Computed values

r²SCAN+rVV10 run on Ca-doped polar orthorhombic (Pca2_1) ZrO2 with Ca on 3.12% of cation sites, compensating vacancies on 1.56% and uncompensated vacancies on 1.56% of the O sites, stress-free, one quasi-random Zr31CaO62 cell, single domain, axis 1 the long one and 3 along the polarization as counted from fluorite (remark: not checked against measurements) finished: elastic tensor component C11 = 358 GPa, elastic tensor component C22 = 365 GPa, elastic tensor component C33 = 360 GPa, elastic tensor component C23 = 123 GPa, elastic tensor component C13 = 114 GPa, elastic tensor component C12 = 145 GPa
RPBE//r²SCAN+rVV10 run on bare Cu(111), inhibitor layer of benzotriazole (bound by benzotriazole → C6H4N3* + ½ H2), 1.48 nm² cell (remark: r2SCAN+rVV10 missed its lab check on layers' densities and losses) finished: differential adsorption reaction energy per molecule, 4 → 4.7 molecules/nm² (negative = exothermic) = 2.11 eV, differential adsorption reaction energy per molecule, 4.7 → 5.4 molecules/nm² (negative = exothermic) = 4.09 eV
r²SCAN with HSE06 band edges run on zinc-blende gallium monoarsenide, tellurium incorporated on the arsenic sublattice, with the pure elements as reservoirs (remark: not checked against measurements) finished: midgap formation energy = 0.48 eV, stable charge state q at midgap E_F = 1 e
B2GP-PLYP-D3(BJ)//ωB97X-D3(BJ) run on O-loss channel forming Ta(NH2)2⁻ in DEA to gaseous TaO(NH2)2 (remark: not checked against measurements; spin-contaminated) finished: 0 K thermochemical limit for the reaction = 8.21 eV
r²SCAN on r²SCAN+rVV10 geometries run on pristine (010) facet of Pnma NiSi (smallest lattice constant b), F atom (bonded to Si of the surface) of reacted SiF2 (split into FSi (on Ni and Si) and F (on Si)), coverage 0.89 per nm² (remark: the thin slab distorts; the surface is metastable, as it has a lower form; other products may be lower) finished: Q_Bader of F (ground state) = -0.87 e, net Bader charge of the core-ionized fluorine atom, core-hole charge included = -0.09 e, extra electrons in the adsorbate's Bader volumes with the core hole relative to the ground state (overestimate of charge transfer) = 0.31
rev-vdW-DF2//r²SCAN+rVV10 run on initially clean Ir(111) after adsorption of 11.8 F atoms per nm², removal of one surface atom as IrF(g), 0.76 nm² cell (remark: not checked against measurements; an upper bound) finished: removal energy of the most easily removed site found, with surface species providing any ligands = 7.45 eV
scalar-relativistic r²SCAN run on As–Ru pair (neutral atoms, isolated), lowest electronic state found, classical scattering by the repulsive part of the potential, Ru striking As at rest, by laboratory energy (remark: not checked against measurements) finished: elastic stopping cross section at 235 eV = 503 eV Å², elastic stopping cross section at 705 eV = 973 eV Å², elastic stopping cross section at 2349 eV = 1750 eV Å², elastic stopping cross section at 7047 eV = 2810 eV Å²
rev-vdW-DF2 run on free-standing 1T-SnSe2 monolayer with Zn at the Sn site (remark: a shallow level, mostly set by the cell's size; depends on the cell's size; the same atoms are lower as another defect; such values missed their lab check) finished: (2+/+) defect level above the top of the valence band = -0.16 eV, (2+/+) defect level below the bottom of the conduction band = 0.87 eV, absolute (+2/+1) transition level (vacuum level = 0) = -6.33 eV
rev-vdW-DF2 run on CH3NH on the Si-terminated C49-TiSi2(021) surface (a < c < b) finished: shortest adsorbate-to-substrate N–Si bond distance = 1.82 Å, shortest adsorbate-to-substrate N–Ti bond distance = 2.24 Å, d_C–H of the adsorbed species = 1.10 Å, d_C–N of the adsorbed species = 1.48 Å, d_N–H of the adsorbed species = 1.03 Å
transition-state theory on rev-vdW-DF2//r²SCAN+rVV10 run on Si(100)-(2×1), with one Cl on each dimer atom, reaction AsH3 → AsH2* + H* (opening one of the surface's Si-Si bonds), 1.18 nm² cell, gas at 10 Pa (remark: this method missed its lab check on sticking probabilities; the product can fall back, so it assumes a further step that takes 1 s; with estimated vibrations) finished: log10 of the site-normalised net rate (s⁻¹) at 150 °C, parallel reactions not considered = -20.8, log10 of the site-normalised net rate (s⁻¹) at 250 °C, parallel reactions not considered = -16.8, log10 of the site-normalised net rate (s⁻¹) at 350 °C, parallel reactions not considered = -15.7, log10 of the site-normalised net rate (s⁻¹) at 450 °C, parallel reactions not considered = -15.4
DFT-r2SCAN run on AlZr3 [Pm-3m], interstitial aluminum (remark: a host atom left its site as it relaxed; another form has nearly the same energy) finished: ΔV_rel, 216-site supercell = 25.6 Å3, shortest defect–Al distance = 2.40 Å, Bader net charge of the aluminum atom forming the defect = -0.89 e
r²SCAN+rVV10 run on layered hexagonal phase of AlN with an indium cation fraction of 25%, constrained to stay flat, stress-free, one quasi-random Al36In12N48 cell finished: cell volume normalized per cation site = 21.96 Å3, c-to-a ratio = 1.301
PBEsol + non-self-consistent spin-orbit coupling on rescaled r²SCAN geometries run on WSi2 [I4/mmm], free-standing 0.91 nm thick (110) film, 4 atomic layers finished: electronic density of states at the Fermi energy, N(E_F) = 0.484 states/(eV atom)
HSE06 on r²SCAN geometries run on amorphous gallium-zinc oxide (2:1 Ga:Zn), Ga atom (bonded to 4 O; 3.34 Å from the defect) at an O vacancy (charge 0; the missing O was bonded to 2 Ga and 1 Zn; nearest metals Ga at 1.5 Å, Ga at 1.7 Å, Zn at 2.2 Å, Ga at 3.2 Å and Ga at 3.3 Å) (remark: such values missed their lab check; a learned potential made the glass) finished: C_Q(⁷¹Ga) = -13.4 MHz
DFT-r2SCAN run on Ni-doped (11-22)[1-100] symmetric tilt GB in hcp Ru, substituting on the most open Ru site, one solute atom per 0.95 nm² (remark: this method missed its lab check) finished: dopant or impurity segregation energy, bulk Ru substitutional site as zero (negative if trapped) = -0.08 eV
PBEsol ΔSCF on r²SCAN+rVV10 geometries run on bare amorphous InGaZnO4, surface Ga atom (bonded to 4 O, and to S of the adsorbate; 1.7 Å below the adsorbate-free surface's top heavy atom) beside intact adsorbed EtSH, coverage 0.86 per nm² (remark: its lab check passed, but had no case like this; one small patch, and a learned potential made the glass; at best metastable, as a reacted form is lower) finished: Ga 2p3/2 binding energy shift relative to the substrate peak = -0.18 eV
r²SCAN + transition-state theory with a kT/h prefactor run on As DB (AsGaIn back-bonded) near Al2O3/In0.5Ga0.5As(001) with As termination, 1.4 Å into the In0.5Ga0.5As from interface 2, the lower As-terminated (001) face of In0.5Ga0.5As against Al2O3, total charge 0, reaction: among the atoms of As• + H2O, a step that breaks O-H and forms As-H (remark: one path at one site in one model; a more direct path may be much lower; not checked against measurements) finished: log10 k_−1 (k_−1 in s⁻¹, reverse step, ZPE-corrected) at 125 °C = 9.8, log10 k_−1 (k_−1 in s⁻¹, reverse step, ZPE-corrected) at 400 °C = 11.3
optB88-vdW//PBE0-D3(BJ) run on gas-phase reaction Co(iPr-amd)2 → Co(iPr-amd)(CH3) + CH3CH(CH3)NCNCH(CH3)CH3, iPr-amd: N,N'-diisopropylacetamidinate (remark: not checked against measurements) finished: heat of reaction, ΔH, at 298 K = 222.2 kJ/mol
rev-vdW-DF2 run on SiHCl3 on the 0.5 ML threefold-O (2×1) precovered Mo(110) surface, coverage 0.89 per nm², reacted: split into SiHCl2 (on O) and Cl (on Mo), 1 Si-Cl bond opened (remark: not checked against measurements; other products may be lower) finished: ΔE_ads, reactive, from the gas phase (exothermic < 0) = -1.73 eV
ωB97M-V//r²SCAN+rVV10 run on amorphous Al2O3 surface bearing 7.2 OH groups per nm², Mo(CO)6 adsorbed on a full inhibitor layer of methanesulfonic acid (bound by MeSO3H + OH* → CH3SO3* + H2O; 3.6 per nm²), 1.11 nm² cell (remark: not checked against measurements; one patch of a glass that a learned potential made; the slab has a lower form) finished: energy change on adsorption of the intact molecule (negative if bound) = -0.61 eV
r²SCAN-D4//PBE0-D3(BJ) run on the gas-phase reaction ZnEt2(PMe3) → ZnEt2 + PMe3 (remark: not checked against measurements) finished: DH_298 (bond dissociation enthalpy) = 36.5 kJ/mol
PBE0-D3(BJ)//ωB97X-D3(BJ) run on gas-phase dissociative electron attachment e⁻ + TeEtCl → TeEt + Cl⁻ (remark: not checked against measurements) finished: 0 K thermochemical limit for the reaction = -0.82 eV
ωB97M-V/SMD//B3LYP-D4 with no outer waters run on neutral complex [Zn(NO3)2(H2O)4] in water, octahedral, singlet, ligand bound by 2 O; ligand, in any protonation state: nitrate finished: HOMO energy level (E_HOMO) = -10.386 eV, LUMO energy level (E_LUMO, potentially a diffuse state) = 0.510 eV, solvation free energy (continuum model) = -190.9 kJ/mol, electric dipole moment = 15.98 D
RPBE//r²SCAN+rVV10 run on hydroxylated monoclinic ZrO2(001) with 7.5 bridging OH/nm², reaction O-H* + ZrCp(NMe2)3 → O-Zr(C5H5)(NMe2)2* + HNMe2 (first ligand exchange), 1.07 nm² cell (remark: not checked against measurements; includes a rearrangement after desorption) finished: desorption energy of the gaseous product = -1.41 eV
r²SCAN+rVV10//rev-vdW-DF2 run on adsorbed AlCl on Co(0001) (remark: the same calculation in rev-vdW-DF2 missed its lab check on binding energies) finished: harmonic Gibbs free energy of adsorption at 10 Pa and 200 °C = -1.92 eV, harmonic Gibbs free energy of adsorption at 10 Pa and 300 °C = -1.70 eV, harmonic Gibbs free energy of adsorption at 10 Pa and 400 °C = -1.47 eV
DFT-HSE06 run on h-BN [P63/mmc], Cr on B's site (remark: this method missed its lab check) finished: maximum stable charge state, q_max = 1 e, minimum stable charge q_min = -1 e
rev-vdW-DF2 run on adsorbed RhH(PF3) on Rh(111) (remark: this method missed its lab check; a ligand is bound by another atom than usual) finished: formation energy relative to Rh(s), HF(g), PH3(g) and H2(g) = -2.29 eV
scalar-relativistic r²SCAN run on He–Ti pair (neutral atoms, isolated), lowest electronic state found finished: energy of the highest occupied orbital at an internuclear distance of 1.2 Å = -2.65 eV, energy of the highest occupied orbital at an internuclear distance of 1.3 Å = -2.74 eV, energy of the highest occupied orbital at an internuclear distance of 1.4 Å = -2.81 eV, energy of the highest occupied orbital at an internuclear distance of 1.5 Å = -2.85 eV, energy of the highest occupied orbital at an internuclear distance of 1.6 Å = -2.87 eV, energy of the highest occupied orbital at an internuclear distance of 1.8 Å = -2.88 eV
CCSD(T)//ωB97X-D3(BJ) run on gas-phase insertion pathway from MoOF4 + SiCl2 to MoO(SiCl2F)F3 (remark: the same calculation in ωB97M-V missed its lab check on transition metals' reaction enthalpies) finished: reaction enthalpy ΔH_r (298 K) = -186.5 kJ/mol
DFT-HSE06 run on oxygen vacancy (V_O) close to the interface between amorphous HfO2 and amorphous In2O3, 1.6 Å into the amorphous In2O3 from interface 2, at a site bonded to 4 In (remark: one site in one model; shallow levels aren't counted; a nearby site is lower; a lower state of another sort isn't counted; a lower structure may be missing) finished: stable charge state across the a-In2O3 band gap = 2 e
binary-encounter-Bethe (BEB) theory on Hartree-Fock orbitals with an ωB97M-V threshold run on gaseous ZrCl(NH2), name: amidochlorozirconium (remark: not checked against measurements; Hartree-Fock's electronic state may differ from DFT's; a ground state's spin is unsure) finished: k_iz (Maxwellian, T_e = 2 eV) = 1.1e-15 m³/s, k_iz (Maxwellian, T_e = 3 eV) = 5.4e-15 m³/s, k_iz (Maxwellian, T_e = 5 eV) = 2.4e-14 m³/s, k_iz (Maxwellian, T_e = 10 eV) = 9.6e-14 m³/s
r²SCAN+rVV10 run on one Fe atom on free-standing graphene with a divacancy rebuilt as three pentagons and three heptagons, where it lands, in a periodic sheet of 70 atoms finished: work function on the side with the atom = 4.08 eV